Simulation summary

InFeO3 (R32, rhombohedral) / PBE (remark: not the ground state; doubtful: it includes the strain energy of another functional's geometry) / formation enthalpy: -1.33 eV/atom
ScIn4BAs5N (P3m1, trigonal) / PBEsol / formation enthalpy: -0.05 eV/atom
magnesium metasilicate (Cm, monoclinic) / PBEsol / formation enthalpy: -2.59 eV/atom [measured: MgSiO3 (enstatite, Pbca): formation enthalpy = -1545.6 kJ/mol, or -3.2038 eV/atom (298.15 K)]
Ni4Ti4GeSi3 (Pm, monoclinic) / WC (remark: doubtful: it includes the strain energy of another functional's geometry) / formation enthalpy: -0.85 eV/atom
ZrCaTe3 (P6_3/mmc, hexagonal) / PBE / formation enthalpy: -0.85 eV/atom
SbTe3 (R3m, rhombohedral) / PBEsol / formation enthalpy: 0.05 eV/atom
lanthanum lutetium oxide (R-3c, rhombohedral) / PBEsol / formation enthalpy: -3.53 eV/atom
MoWTaAs3 (Amm2, orthorhombic) / PET-MAD-S 1.6 (machine-learned potential) / formation enthalpy: -0.24 eV/atom
SnSiO4 (Cmmm) / r2SCAN / formation enthalpy: -2.23 eV/atom
Mo3IrCuAl3 (P3m1) / PET-MAD-S 1.6 (machine-learned potential) / formation enthalpy: -0.16 eV/atom
Ir4TiNb (F-43m, cubic) / PBEsol / formation enthalpy: -0.29 eV/atom
BiInNi4 (P-6m2, hexagonal) / r2SCAN / formation enthalpy: 0.12 eV/atom
CrMg2NO6 (Cmcm, orthorhombic) / PBE+U / formation enthalpy: -1.72 eV/atom
Cd4MgSe3Te2 (R3m, rhombohedral) / PET-OMat-S (machine-learned potential) / formation enthalpy: -0.65 eV/atom
WAuLiCl6 (R3, rhombohedral) / LDA (remark: doubtful: it includes the strain energy of another functional's geometry) / formation enthalpy: -0.96 eV/atom
CoFe4 (R-3m, rhombohedral) / r2SCAN (remark: doubtful: it includes the strain energy of another functional's geometry) / formation enthalpy: -0.10 eV/atom
cadmium germanium nitride (P-6m2, hexagonal) / LDA (remark: doubtful: it includes the strain energy of another functional's geometry) / formation enthalpy: 0.91 eV/atom
Sn2Ge5Si (R3m) / r2SCAN+rVV10 (remark: doubtful: it includes the strain energy of another functional's geometry) / formation enthalpy: 0.07 eV/atom
Sn3Ge (C2/m, monoclinic) / LDA / formation enthalpy: 0.14 eV/atom
Cs2SnPbI6 (P4/mmm) / PBE (remark: doubtful: it includes the strain energy of another functional's geometry) / formation enthalpy: -1.10 eV/atom
Mo2WNbS8 (P-6m2, hexagonal) / LDA (remark: doubtful: it includes the strain energy of another functional's geometry) / formation enthalpy: -1.07 eV/atom
Al2Sc5LaO12 (Cm, monoclinic) / PBE (remark: doubtful: it includes the strain energy of another functional's geometry) / formation enthalpy: -3.29 eV/atom
NiCoTa2Si2 (R3m, rhombohedral) / PBEsol / formation enthalpy: -0.53 eV/atom
Al6Ni2Co (P-3m1, trigonal) / LDA (remark: doubtful: it includes the strain energy of another functional's geometry) / formation enthalpy: -0.39 eV/atom